Task: estimate the PET-OMAD-S (machine-learned potential) result for the neutral La self-interstitial in La2Pt3AuSi4 (space group P-4m2) (30-atom supercell, elemental reference states).
Answer: formation enthalpy 3.81 eV